| Formula | Symmetry | System | Theory | Remark | Isotropic part of the ²⁵Mg hyperfine tensor [MHz] | ²⁵Mg axial hyperfine parameter b (A∥ = a + 2b) [MHz] |
|---|---|---|---|---|---|---|
| theta-aluminum oxide | - | F_O-Mg_Al, charge -1, spin 1/2, on the O site with 3 Al at a mean 1.83 Å and the Al site with 6 O at a mean 1.93 Å, about C1 symmetry, nucleus: Mg with 5 O at 1.97 to 2.16 Å and 1 F at 2.14 Å, part of the defect, 3.23 Å from the atom with the most spin | HSE | this charge is never the stable one; the isotropic part lacks core polarization | -3.49 | -0.44 |
| MgO (magnesia) | - | Ga_Mg-H_i, charge -1, spin 1/2, about C3v symmetry, nucleus: Mg with 1 H at 1.84 Å and 6 O at 2.11 to 2.25 Å, 2.88 Å from the atom with the most spin, mean of 3 alike | r²SCAN on HSE06 geometries | this charge is never the stable one; the isotropic part lacks core polarization | -1.45 | -0.40 |
| HfZrO4 (HZO) | Pc | Mg_Hf-H_i, polar orthorhombic phase, Hf and Zr in alternate (001) planes, charge 0, spin 1/2, about C1 symmetry, nucleus: Mg with 7 O at 2.06 to 2.36 Å and 1 H at 2.14 Å, part of the defect, 2.1 Å from the atom with the most spin | r²SCAN on HSE06 geometries | this charge is never the stable one; the isotropic part lacks core polarization | 2.79 | -0.18 |
| AlN (aluminum nitride) | - | Mg_Al-Zn_Al, charge 0, spin 1, about Cs symmetry, nucleus: Mg with 4 N at 2.00 to 2.06 Å, part of the defect, 2.06 Å from the atom with the most spin | PBEsol on HSE06 geometries | the isotropic part lacks core polarization | 1.85 | -0.47 |
| monoclinic gallium(III) oxide | - | Fe_Ga-Mg_Ga, charge -1, spin 5/2, on the Ga site with 6 O at a mean 2.00 Å and the Ga site with 6 O at a mean 2.00 Å, about C1 symmetry, nucleus: Mg with 6 O at 2.00 to 2.14 Å, part of the defect, 3.01 Å from the atom with the most spin | r²SCAN on HSE06 geometries | the isotropic part lacks core polarization | -0.29 | -0.17 |
| 4H-SiC | P63mc | Be on Si's site next to Mg on Si's site, 4H polytype, charge 0, spin 1, on the hexagonal site of Si and the hexagonal site of Si, about C1 symmetry, nucleus: Mg with 4 C at 2.13 to 2.16 Å, part of the defect, 2.13 Å from the atom with the most spin | PBEsol on HSE06 geometries | may be spin-contaminated; the isotropic part lacks core polarization | 3.68 | 1.04 |
| monoclinic hafnia | - | Mg_Hf-Ta_Hf, charge -2, spin 1/2, about C1 symmetry, nucleus: Mg with 6 O at 2.04 to 2.26 Å, part of the defect, 3.15 Å from the atom with the most spin | HSE | the isotropic part lacks core polarization | -1.22 | -0.14 |
| h-boron nitride | P63/mmc | C_B-Mg_B, at the measured lattice, charge +1, spin 1/2, about C1 symmetry, nucleus: Mg with 4 N at 1.94 to 2.14 Å, part of the defect, 1.97 Å from the atom with the most spin | DD-PBE0 on HSE06 geometries | the isotropic part lacks core polarization | 8.66 | -0.76 |
| bixbyite indium(III) oxide | - | Hf_In-Mg_In, charge +1, spin 1/2, on the In site with 6 O at a mean 2.18 Å and the In site with 6 O at a mean 2.19 Å, about C1 symmetry, nucleus: Mg with 6 O at 2.12 to 2.20 Å, part of the defect, 2.18 Å from the atom with the most spin | r²SCAN on HSE06 geometries | the isotropic part lacks core polarization | 1.91 | -0.17 |
| diamond (carbon) | - | Mg_C-H_i, charge +1, spin 1, about C3v symmetry, nucleus: Mg with 1 H at 1.58 Å and 10 C at 1.82 to 2.59 Å, part of the defect, 1.82 Å from the atom with the most spin | r²SCAN on HSE06 geometries | the isotropic part lacks core polarization | 11.0 | 2.98 |